Simulation summary

Sc2MgAl (#225) by DFT (r2SCAN) → plasma frequency 3.32 eV, root mean square (RMS) electron velocity on the Fermi surface 3.78 ×10⁵ m/s, resistivity–mean free path product (ρλ) 17.6 ×10⁻¹⁶ Ω m²
TaNiSe2 (#14) by r2SCAN+rVV10 → plasma frequency 1.76 eV, root mean square (RMS) electron velocity on the Fermi surface 3.00 ×10⁵ m/s, resistivity–mean free path product (ρλ) 50.6 ×10⁻¹⁶ Ω m², minimum unscreened plasma frequency 1.09 eV, ħω_p (max) 2.57 eV, resistivity × MFP along the best axis 25.4 ×10⁻¹⁶ Ω m²
La8Ir4Au (R-3m) by DFT (r2SCAN) → plasma frequency 2.47 eV, root mean square (RMS) electron velocity on the Fermi surface 2.95 ×10⁵ m/s, resistivity–mean free path product (ρλ) 26.4 ×10⁻¹⁶ Ω m², minimum unscreened plasma frequency 2.15 eV, ħω_p (max) 2.62 eV, resistivity × MFP along the best axis 24.3 ×10⁻¹⁶ Ω m²
TiRuIrIn (#216) by DFT (r2SCAN) → plasma frequency 0.97 eV, root mean square (RMS) electron velocity on the Fermi surface 2.96 ×10⁵ m/s, resistivity–mean free path product (ρλ) 182 ×10⁻¹⁶ Ω m²
Rh2Pt2Zn (C2/m) by DFT (r2SCAN) → plasma frequency 3.57 eV, root mean square (RMS) electron velocity on the Fermi surface 2.88 ×10⁵ m/s, resistivity–mean free path product (ρλ) 11.7 ×10⁻¹⁶ Ω m², minimum unscreened plasma frequency 3.11 eV, ħω_p (max) 4.13 eV, resistivity × MFP along the best axis 8.89 ×10⁻¹⁶ Ω m²
Y3BiAs (#62) by r2SCAN+rVV10 → plasma frequency 1.71 eV, root mean square (RMS) electron velocity on the Fermi surface 2.10 ×10⁵ m/s, resistivity–mean free path product (ρλ) 38.6 ×10⁻¹⁶ Ω m², minimum unscreened plasma frequency 1.05 eV, ħω_p (max) 2.24 eV, resistivity × MFP along the best axis 24.9 ×10⁻¹⁶ Ω m²
Sr2Cu6ZnAl (#12) by DFT (r2SCAN) → plasma frequency 4.01 eV, root mean square (RMS) electron velocity on the Fermi surface 5.49 ×10⁵ m/s, resistivity–mean free path product (ρλ) 17.6 ×10⁻¹⁶ Ω m², minimum unscreened plasma frequency 3.35 eV, ħω_p (max) 4.35 eV, resistivity × MFP along the best axis 15.2 ×10⁻¹⁶ Ω m²
Hf7Zr3 (Immm) by DFT (r2SCAN) → plasma frequency 3.60 eV, root mean square (RMS) electron velocity on the Fermi surface 3.27 ×10⁵ m/s, resistivity–mean free path product (ρλ) 13.4 ×10⁻¹⁶ Ω m², minimum unscreened plasma frequency 3.39 eV, ħω_p (max) 3.78 eV, resistivity × MFP along the best axis 12.5 ×10⁻¹⁶ Ω m²